rhombohedral LaAlO₃ [R3̄c], chromium incorporated on the aluminum sublattice, in its lowest form at each charge by HSE06 hybrid DFT (remark: rough, as the host's stress is far from linear; not checked against measurements) => pressure coefficient of the transition level's height above the valence band (+1/0) 16 meV/GPa, pressure coefficient of the transition level's depth below the conduction band (+1/0) -25 meV/GPa